First-principles data

Y₃In₅N₈ in Cmm2, -2.4% biaxial strain in the (001) plane; HSE06@PBE; theoretical band gap: 2.36 eV
SnGe2Si3N8 in Pm; LDA; theoretical band gap: 2.75 eV